Computed values

hexagonal K6Na3AlSb4(10-10) surface [P63/mmc], terminated by 4 K over 2 Na, from the bulk band edges | r2SCAN+rVV10 | ionization potential: 2.35 eV
NiIrF6 [P-31c], (10-12) surface, ending in 2 F over 2 F, from the bulk band edges | r2SCAN | ionization potential: 7.39 eV